First-principles data

Within r²SCAN+D3(BJ), a sheet of Sn3TaS4Se4 (space group Pm, #6) (3 monolayers) is found to have a mean distance to the nearest neighbour of 2.544 Å, a height between the outermost atoms of 15.35 Å and a mean spacing of the layers of 6.074 Å. Within r²SCAN, a PtRhW(100) slab (space group I4mm, #107) (4.1 Å thick layer) is found to have a mean distance to the nearest neighbour of 2.567 Å, a distance between the film's outermost nuclei of 2.959 Å and a shortest distance between two atoms of 2.411 Å. A (11-20) film of Bi2AuAs (~10 Å thick, indexed on the ordered crystal's axes, outermost Au replaced by Cu) was studied in GGA-PBEsol, where its mean distance to the nearest neighbour equals 2.786 Å, its height between the outermost atoms equals 8.328 Å and its distance from a replaced site to the nearest atom of the rest of the film equals 2.718 Å. a CuAg2Mg(110) slab (space group Fm-3m, #225) (6.7 Å thick layer) was studied in r²SCAN, where its mean distance to the nearest neighbour equals 2.687 Å, its distance between the film's outermost nuclei equals 4.827 Å and its shortest distance between two atoms equals 2.647 Å. an InPdCa4(001) slab (space group C2/c, #15) (5.6 Å thick layer) was studied in r²SCAN, where its mean distance to the nearest neighbour equals 2.903 Å, its distance between the film's outermost nuclei equals 4.716 Å and its shortest distance between two atoms equals 2.725 Å. A (110) film of Nb2Hf3C3N2 (~9 Å thick, indexed on the ordered crystal's axes, outermost C replaced by B) was studied in GGA-PBEsol, where its mean distance to the nearest neighbour equals 2.181 Å, its height between the outermost atoms equals 7.173 Å and its distance from a replaced site to the nearest atom of the rest of the film equals 2.259 Å. Within r²SCAN, a Ti2MgC(11-20) slab (space group R3m, #160) (6.1 Å thick layer) is found to have a mean distance to the nearest neighbour of 2.260 Å, a distance between the film's outermost nuclei of 4.508 Å and a shortest distance between two atoms of 1.954 Å. an AlCoF6(10-10) slab (space group R-3, #148) (7.2 Å thick layer) was studied in r²SCAN, where its mean distance to the nearest neighbour equals 1.745 Å, its distance between the film's outermost nuclei equals 8.136 Å and its shortest distance between two atoms equals 1.626 Å. Within HSE, a ZnHgTe2(110) slab (space group I-42d, #122) (11.1 Å thick layer) is found to have a mean distance to the nearest neighbour of 2.671 Å, a distance between the film's outermost nuclei of 9.564 Å and a shortest distance between two atoms of 2.593 Å. Within GGA-PBEsol, a NiPdF2(11-20) slab (space group R-3m, #166) (8.6 Å thick layer) is found to have a mean distance to the nearest neighbour of 2.073 Å, a distance between the film's outermost nuclei of 7.426 Å and a shortest distance between two atoms of 1.862 Å. a La2RbCsO4(11-20) slab (space group P-6m2, #187) (7.4 Å thick layer) was studied in HSE, where its mean distance to the nearest neighbour equals 2.411 Å, its distance between the film's outermost nuclei equals 7.358 Å and its shortest distance between two atoms equals 2.213 Å. a GaMn4C2As(11-20) slab (space group P-6m2, #187) (5.8 Å thick layer) was studied in GGA-PBEsol, where its mean distance to the nearest neighbour equals 2.034 Å, its distance between the film's outermost nuclei equals 5.230 Å and its shortest distance between two atoms equals 1.857 Å. The (100) surface of SrCuCrAs2 (space group I-4m2) (8.0 Å film) was studied in r²SCAN, where its mean distance to the nearest neighbour equals 2.554 Å, its distance between the film's outermost nuclei equals 9.649 Å and its shortest distance between two atoms equals 2.331 Å. The (10-10) surface of SnGe3 (space group R-3) (9.0 Å film) was studied in r²SCAN, where its mean distance to the nearest neighbour equals 2.544 Å, its distance between the film's outermost nuclei equals 7.877 Å and its shortest distance between two atoms equals 2.478 Å. Within GGA-PBEsol, a GaZn2PN4(100) slab (space group I-4, #82) (4.5 Å thick layer) is found to have a mean distance to the nearest neighbour of 1.750 Å, a distance between the film's outermost nuclei of 4.034 Å and a shortest distance between two atoms of 1.584 Å. an In3Ag(11-20) slab (space group P-6m2, #187) (9.7 Å thick layer) was studied in r²SCAN, where its mean distance to the nearest neighbour equals 2.956 Å, its distance between the film's outermost nuclei equals 8.153 Å and its shortest distance between two atoms equals 2.810 Å. The (010) surface of SrTa2O6 (space group C2/m) (3.9 Å film) was studied in HSE, where its mean distance to the nearest neighbour equals 1.905 Å, its distance between the film's outermost nuclei equals 3.130 Å and its shortest distance between two atoms equals 1.798 Å. Within r²SCAN, a MoWZrN2(010) slab (space group Cc, #9) (7.8 Å thick layer) is found to have a mean distance to the nearest neighbour of 2.069 Å, a distance between the film's outermost nuclei of 7.070 Å and a shortest distance between two atoms of 1.977 Å. an AuPt2Sr6(11-20) slab (space group P-31m, #162) (11.1 Å thick layer) was studied in r²SCAN, where its mean distance to the nearest neighbour equals 2.972 Å, its distance between the film's outermost nuclei equals 9.802 Å and its shortest distance between two atoms equals 2.897 Å. a PdF4(100) slab (space group Fdd2, #43) (13.8 Å thick layer) was studied in GGA-PBEsol, where its mean distance to the nearest neighbour equals 1.886 Å, its distance between the film's outermost nuclei equals 13.59 Å and its shortest distance between two atoms equals 1.842 Å. Within r²SCAN, an Al4Cr2Zr(101) slab (space group I4/mmm, #139) (3.9 Å thick layer) is found to have a mean distance to the nearest neighbour of 2.430 Å, a distance between the film's outermost nuclei of 2.505 Å and a shortest distance between two atoms of 1.851 Å. The (101) surface of Rb2ZrCl4Br2 (space group I4/m) (17.9 Å film) was studied in HSE, where its mean distance to the nearest neighbour equals 2.710 Å, its distance between the film's outermost nuclei equals 15.42 Å and its shortest distance between two atoms equals 2.442 Å. Within r²SCAN, a NiCo2Hf3Si3(11-20) slab (space group P3m1, #156) (3.9 Å thick layer) is found to have a mean distance to the nearest neighbour of 2.275 Å, a distance between the film's outermost nuclei of 2.812 Å and a shortest distance between two atoms of 2.185 Å. Within GGA-PBEsol, a (10-10) film of AlMn2O6 (~8 Å thick, indexed on the ordered crystal's axes, outermost Mn replaced by Cr) is found to have a mean distance to the nearest neighbour of 1.716 Å, a height between the outermost atoms of 8.047 Å and a distance from a replaced site to the nearest atom of the rest of the film of 1.588 Å. The (11-20) surface of TaNiCu (space group P-6m2) (6.2 Å film) was studied in r²SCAN, where its mean distance to the nearest neighbour equals 2.484 Å, its distance between the film's outermost nuclei equals 4.392 Å and its shortest distance between two atoms equals 2.358 Å. a SnHf8(100) slab (space group I4/mmm, #139) (9.5 Å thick layer) was studied in r²SCAN, where its mean distance to the nearest neighbour equals 3.045 Å, its distance between the film's outermost nuclei equals 7.754 Å and its shortest distance between two atoms equals 2.991 Å. an Al4CuRu4Nb(010) slab (space group Amm2, #38) (4.2 Å thick layer) was studied in r²SCAN, where its mean distance to the nearest neighbour equals 2.551 Å, its distance between the film's outermost nuclei equals 2.337 Å and its shortest distance between two atoms equals 2.491 Å. an alpha-Np(001) slab (5.9 Å thick layer) was studied in r²SCAN, where its mean distance to the nearest neighbour equals 2.377 Å, its distance between the film's outermost nuclei equals 5.584 Å and its shortest distance between two atoms equals 2.325 Å. Within GGA-PBEsol, the (010) surface of K2BaCd2Te4 (space group C2/m) (6.9 Å film) is found to have a mean distance to the nearest neighbour of 2.957 Å, a distance between the film's outermost nuclei of 4.891 Å and a shortest distance between two atoms of 2.602 Å. Within GGA-PBEsol, a (10-10) film of Zn3NiZr2 (~9 Å thick, indexed on the ordered crystal's axes, outermost Zn replaced by Ag) is found to have a mean distance to the nearest neighbour of 2.641 Å, a height between the outermost atoms of 7.740 Å and a distance from a replaced site to the nearest atom of the rest of the film of 2.682 Å. a Zn2HfSc(110) slab (space group Fm-3m, #225) (4.6 Å thick layer) was studied in r²SCAN, where its mean distance to the nearest neighbour equals 2.716 Å, its distance between the film's outermost nuclei equals 3.191 Å and its shortest distance between two atoms equals 2.553 Å. A (110) film of CuAu2Ta (≈8 Å thick, Au → Pd substitution at the outermost Au sites) was studied in GGA-PBEsol, where its mean distance to the nearest neighbour equals 2.619 Å, its height between the outermost atoms equals 6.106 Å and its distance from a replaced site to the nearest atom of the rest of the film equals 2.557 Å.